| Crystal | Space group | Case | Functional | Remark | A_iso(¹⁷⁷Hf) [MHz] | Axial part (A∥ − A_iso)/2 of the ¹⁷⁷Hf hyperfine tensor [MHz] |
|---|---|---|---|---|---|---|
| monoclinic HfO2 | P21/c | vacancy of Hf next to a vacancy of O, charge -3, spin 1/2, on the O site with 3 Hf at a mean 2.08 Å, about C1 symmetry, nucleus: Hf with 6 O at 2.04 to 2.24 Å, 3.38 Å from the atom with the most spin | hybrid DFT (HSE06) | hardly checked against measurements for such a metal; the orbital term is left out, and may be large; the isotropic part lacks core polarization | 151 | 11.5 |